Mo₃Pd₂₅In₄ (No. 225); r2SCAN (remark: the magnetic order is undecided); largest atomic magnetic moment 0.45 Bohr magnetons; magnetic polarization J 0.07 T; magnitude of the spin polarisation P at the Fermi energy 8 %; magnetic energy difference ΔE = E_other − EFM (lowest-energy other order) 0.0 meV per magnetic atom
NaSr₂InAs₂Te (No. 12); r2SCAN+rVV10; ΔEf -1.20 eV atom⁻¹
MgSnO₂(OH)₂ (No. 6); r2SCAN+rVV10; G 41 GPa; elastic modulus 108 GPa
orthorhombic beryllium silicon nitride (No. 33); r2SCAN, harmonic; r2SCAN wavenumber of the lowest Γ-point optical phonon (negative when imaginary) 304 cm⁻¹; r2SCAN maximum zone-center phonon frequency without the nonanalytic correction 953 cm⁻¹; lowest wavenumber of the cell-doubling phonons calculated with r2SCAN (negative if imaginary) 204 cm⁻¹; frequency of the leading phonon instability in r²SCAN (negative, 0 if no mode is unstable) 0 cm⁻¹; highest lattice vibrational frequency from the r2SCAN meta-GGA 1105 cm⁻¹; average phonon frequency (r2SCAN) 632 cm⁻¹